Co2InSn2Pb [Cmmm] was studied in optB88-vdW, where its density of states within about 0.4 eV of the Fermi energy equals 0.758 states/eV per atom.

Within MGGAC, a neutral Mo-on-Hf antisite (8-fold site) in Hf4MoPd3 [P4/mmm] (32-atom cell) is found to have a density of states within about 0.4 eV of the Fermi energy of 0.810 states/eV per atom.

A neutral Be vacancy (12-fold site) in Be17Hf2 [R-3m] (38-atom cell) was studied in DFT (LDA), where its density of states within about 0.4 eV of the Fermi energy equals 0.182 states/eV per atom.

Within DFT (r2SCAN), substitutional zirconium on the indium site in rocksalt InAs [Fm-3m, no. 225] (1 in 16) (remark: doubtful) is found to have a density of states within about 0.4 eV of the Fermi energy of 0.468 states/eV per atom.

La2AuZn4Al3 [P-4m2, no. 115] was studied in DFT (r2SCAN), where its density of states within about 0.4 eV of the Fermi energy equals 0.457 states/eV per atom.

Within r2SCAN+SOC, substitutional gold on the indium site in Ni3Sn-type Ti3In (1 in 6) is found to have a density of states within about 0.4 eV of the Fermi energy of 1.189 states/eV per atom.

LaRuNAs [P4/nmm, no. 129] was studied in r2SCAN+D3(BJ)-ATM, where its density of states within about 0.4 eV of the Fermi energy equals 0.389 states/eV per atom.

Within DFT (PBEsol), substitutional ruthenium on the tin site in Cu3Au-type Ni3Sn (1 in 8) is found to have a density of states within about 0.4 eV of the Fermi energy of 0.904 states/eV per atom, a spin polarisation in the vicinity of the Fermi level of -2.25 %, a net magnetic moment of the simulation cell (spin only) of 2.137 μB and a maximum local spin moment of 0.807 μB.

Within r2SCAN+SOC, neutral aluminum on the zirconium site in Hf2ZrAl [P4/mmm, no. 123] (32-atom cell) is found to have a density of states within about 0.4 eV of the Fermi energy of 0.793 states/eV per atom.

Ti10PtSb5 [I422] was studied in N12, where its density of states within about 0.4 eV of the Fermi energy equals 1.037 states/eV per atom.

CaNiCu4 [P-6m2, no. 187] was studied in GAM, where its density of states within about 0.4 eV of the Fermi energy equals 0.424 states/eV per atom.

Within DFT (LDA), MgCu3Zn9 [P-1, no. 2] is found to have a density of states within about 0.4 eV of the Fermi energy of 0.277 states/eV per atom.

Within DFT (r2SCAN), a neutral vanadium monovacancy in Zr2V3Al [R-3m, no. 166] (24-atom cell) is found to have a density of states within about 0.4 eV of the Fermi energy of 1.274 states/eV per atom.

Substitutional carbon on the boron site in Ca3IrNi6B2 [C2/m, no. 12] (1 in 6) was studied in hybrid DFT (HSE06), where its density of states within about 0.4 eV of the Fermi energy equals 0.316 states/eV per atom.

Substitutional zirconium on the tin site in NiAs-type IrSn [P63/mmc, no. 194] (12.5% Zr) was studied in hybrid DFT (HSE06), where its density of states within about 0.4 eV of the Fermi energy equals 0.349 states/eV per atom.

Within hybrid DFT (HSE06), substitutional vanadium on the titanium site in TiAl2 [I41/amd, no. 141] (1 in 8) is found to have a density of states within about 0.4 eV of the Fermi energy of 0.360 states/eV per atom.